Simulation summary

With r2SCAN meta-GGA, we obtain for TaPdB (Cmcm) an average atomic basin volume of tantalum from Bader analysis of 12.1 Å3, an average atomic basin volume of palladium from Bader analysis of 16.2 Å3 and an average atomic basin volume of boron from Bader analysis of 8.7 Å3.
With r2SCAN+U+rVV10, we obtain for Ni(NH3)4(NO2)2 (C2/m) an average atomic basin volume of nickel from Bader analysis of 9.3 Å3, an average atomic basin volume of oxygen from Bader analysis of 15.2 Å3, an average atomic basin volume of nitrogen from Bader analysis of 12.5 Å3 and an average atomic basin volume of hydrogen from Bader analysis of 3.3 Å3.
With r2SCAN meta-GGA, we obtain for LuAlCO (P63mc, no. 186) an average atomic basin volume of lutetium from Bader analysis of 11.9 Å3, an average atomic basin volume of aluminum from Bader analysis of 4.4 Å3, an average atomic basin volume of carbon from Bader analysis of 20.0 Å3 and an average atomic basin volume of oxygen from Bader analysis of 14.5 Å3.
With r2SCAN meta-GGA, we obtain for La2AuSi (P21/m, no. 11) an average atomic basin volume of lanthanum from Bader analysis of 24.4 Å3, an average atomic basin volume of gold from Bader analysis of 31.1 Å3 and an average atomic basin volume of silicon from Bader analysis of 29.4 Å3.
Calculations on Ti2Co3Ni (R-3m, no. 166) with r2SCAN meta-GGA yield an average atomic basin volume of titanium from Bader analysis of 10.4 Å3, an average atomic basin volume of cobalt from Bader analysis of 13.4 Å3 and an average atomic basin volume of nickel from Bader analysis of 13.8 Å3.
With r2SCAN meta-GGA, we obtain for PbPtF6 (R-3m, no. 166) an average atomic basin volume of lead from Bader analysis of 19.8 Å3, an average atomic basin volume of platinum from Bader analysis of 12.4 Å3 and an average atomic basin volume of fluorine from Bader analysis of 12.8 Å3.
With r2SCAN meta-GGA, we obtain for Pt4CuGa (C2/m, no. 12) an average atomic basin volume of platinum from Bader analysis of 16.6 Å3, an average atomic basin volume of copper from Bader analysis of 9.9 Å3 and an average atomic basin volume of gallium from Bader analysis of 9.8 Å3.
With r2SCAN+rVV10, we obtain for NaMgInCl6 (P-31c, no. 163) an average atomic basin volume of sodium from Bader analysis of 9.4 Å3, an average atomic basin volume of magnesium from Bader analysis of 5.5 Å3, an average atomic basin volume of indium from Bader analysis of 13.4 Å3 and an average atomic basin volume of chlorine from Bader analysis of 31.2 Å3.